Computed values

According to LDA, o-HfO2 (Pca2₁, polar) with 3.12% of O sites vacant and uncompensated ((111) film at +2% biaxial strain, Hf32O62 cell, uniform polarization reversal with oxygen crossing the cation planes, through Pbcm) (remark: the same calculation in r2SCAN+rVV10 missed its lab check; real films switch at far lower fields) has an intrinsic coercive field from the maximum slope of the switching path, forward of 17.7 MV/cm and an intrinsic Ec from the steepest slope of the path (backward) of 17.7 MV/cm.
At the r²SCAN with HSE06 band edges + a polaron self-interaction correction level, Zn on Al's site in Al8SbAs7 (F-43m) (an ordered alloy, on the 16e site with 3 As + 1 Sb neighbours at a mean 2.49 Å) (remark: may be too deep; this method missed its lab check) shows a (0/−1) thermodynamic transition level above the valence band edge of 0.44 eV and a (0/−1) thermodynamic transition level below the conduction band edge of 1.21 eV.
At the rev-vdW-DF2 level, the decomposition of MoOCl* into MoCl* and O* over the Mo/Si-terminated (110) facet of MoSi2 in its tetragonal phase (remark: this method puts whole depositions too far uphill) shows an energy change of the surface reaction, each species adsorbed on its own of 0.77 eV.
At the PBEsol level, a 3-atom In nanocluster on the CH3-capped Si(111) surface, one CH3 per top Si atom (unreacted with the surface) (remark: the same calculation in r2SCAN+rVV10 missed its lab check) shows an energy of the non-flat (heaped or upright) geometry referenced to the flat-lying geometry of -0.01 eV.
At the ωB97M-V/C-PCM//B3LYP-D4 with no outer waters level, the aqueous half-reaction [Sn(HPO4)(OH)3(H2O)2]⁻ + 2 H⁺ + 2 e⁻ ⇌ [Sn(HPO4)(OH)(H2O)]⁻ + 3 H2O (ligand, in any protonation state: phosphate) (remark: the same calculation in ωB97M-V/SMD missed its lab check) shows a standard redox potential (vs. SHE) of 0.27 V.
At the PBEsol on HSE06 geometries level, Ni on Zr's site in monoclinic ZrO2 (P21/c) (charge 0, spin 1, about C1 symmetry, nucleus: Ni with 6 O at 1.86 to 2.18 Å, part of the defect and with the most spin) (remark: transition-metal guests' couplings missed their lab check; a lower, rearranged state exists; not a gapped ground state in this method; the orbital term is left out, and may be large) shows a b(⁶¹Ni) (A∥ = a_iso + 2b) of -34.9 MHz.
At the RPBE//rev-vdW-DF2 level, the reaction Rh(cyclo[CH2CHCHCHCHCH])(EtCp)* → Rh(EtCp)* + cyclo[CH2CHCHCHCHCH]* on Rh(100) (remark: this method puts whole depositions too far uphill; an adsorbate's ring lies on the surface, and has nearly left its metal) shows an energy change of the surface reaction, each species adsorbed on its own of -0.71 eV.
At the transition-state theory on HSE06-D3(BJ)//r²SCAN+rVV10 level, the reaction O-Ti(OtBu)3* + H2O → O-Ti(OH)(OtBu)2* + tBuOH (co-reactant's ligand exchange; following O-H* + Ti(OtBu)4 → O-Ti(OtBu)3* + tBuOH; the grafted Ti is bonded to one O and one OH of the surface) on hydroxylated anatase TiO2(001), OH_t density = 4.7 nm⁻² (t = terminal) (1.28 nm² cell) (remark: r2SCAN+rVV10 missed its lab check on barriers; the products lie above the transition state) shows a lg(k/s⁻¹), adsorbed state → TS, at 300 °C of 9.2 and a lg(k/s⁻¹), adsorbed state → TS, at 400 °C of 9.7.
At the PBEsol on HSE06 geometries level, the boron–fluorine complex (B_Si–F_i) in 4H-carborundum (4H polytype, charge -1, spin 1/2, on the quasi-cubic site of Si, about C1 symmetry, nucleus: Si with 4 C at 1.80 to 1.91 Å, 1.8 Å from the atom with the most spin) (remark: this charge is never the stable one) shows a spin-up minus spin-down electron count in the atom's Voronoi cell of 0.050 electrons.
According to HSE06, the silver–nitrogen complex (AgZn–NO) in wurtzite zinc(II) oxide (charge 0, spin 1, about C1 symmetry, nucleus: O with 3 Zn at 1.93 to 1.94 Å and 1 Ag at 2.25 Å, 3.44 Å from the atom with the most spin) (remark: the ground state is unsure) has an oxygen-17 hyperfine interaction tensor eigenvalue closest to zero of -1.51 MHz, a principal component of A(¹⁷O) with the second-largest magnitude of -2.74 MHz, a ¹⁷O HFC principal value Aii (greatest in magnitude) of -15.0 MHz and a core correction A1c to the ¹⁷O Fermi-contact hyperfine coupling of 3.90 MHz.
According to optB88-vdW//rev-vdW-DF2, the elementary step CH3CH(CH3)OH* → CH3CH(CH2)OH* + H* on the Ru(0001) surface precovered by 1.9 chd nm⁻² (1.59 nm² cell, chd: 1,3-cyclohexadiene) (remark: the same calculation in rev-vdW-DF2 missed its lab check on clean surfaces' barriers; the clean surface's cell may differ in width) has a ΔΔE_TS (covered − clean, each vs. gas phase) of 0.21 eV.
At the HSE06 level, interstitial H near the interface of ZrO2/SiO2 on Si(001) (2.7 Å into the amorphous SiO2 from interface 3, the second interface of SiO2 with ZrO2, bonded to 1 O at charge +1, bonded to 1 Si at charge -1, Fermi level at the VBM of Si, against H2 molecules) (remark: one site in one model; not checked against measurements) shows a defect formation energy in charge state +1 of -0.15 eV and a defect formation energy in charge state -1 of 1.33 eV.
According to r²SCAN+rVV10, a surface Pt atom (bonded to 9 Pt, and to O of the adsorbate; level with the adsorbate-free surface's top heavy atom; one of 6 alike) beside reacted O3 (split into O2 (on Pt) and O (on Pt)) on clean Pt(111) surface (coverage 0.94 per nm²) (remark: other products may be lower) has a smallest bonded Pt–Pt distance of 2.70 Å, a length of the longest platinum–platinum bond of 3.06 Å and a Pt–O bond length to the adsorbate of 2.14 Å.
At the LAK with a full core hole on r²SCAN geometries level, an O atom (neighbours Zn at 2.00 Å (which has 4 O), Zn at 2.06 Å (4 O), In at 2.24 Å (6 O), In at 2.29 Å (6 O)) in amorphous indium-zinc oxide (1:1 In:Zn) (defect-free, quenched sample 6, 1 eV broadening, energy scale calibrated to ZnO's measured peak) (remark: not checked against measurements; a learned potential made the glass) shows an oxygen K-edge photoabsorption cross section at peak 1 of 3 of 1.34 Mb, a cross section at the 2nd of 3 maxima in the O K-edge NEXAFS of 0.66 Mb and an O K-edge XANES peak cross-section (peak 3 of 3) of 0.44 Mb.
According to RPBE//rev-vdW-DF2, ZrBr3 at Al-terminated ZrAl3(110) (D0₂₃ phase) (remark: the same calculation in rev-vdW-DF2 missed its lab check) has an energy of adsorption (negative = exothermic) of -1.92 eV and a formation energy referenced to solid Zr and gas-phase HBr and H2 of -4.88 eV.
According to LAK on r²SCAN geometries, a Ga atom (bonded to 4 O; 3.34 Å from the defect) (the lower in coupling of 2 such) at an O vacancy (charge +2; the missing O was bonded to 2 In and 1 Ga; nearest metals In at 2.3 Å, In at 2.3 Å, Ga at 3.2 Å, Ga at 3.3 Å and Ga at 3.3 Å) in non-crystalline In–Ga–Zn oxide with [In]:[Ga]:[Zn] = 1:1:2 (remark: such values missed their lab check; a learned potential made the glass; includes a lasting rearrangement of the glass) has a ⁷¹Ga quadrupolar coupling constant C_Q of 12.9 MHz.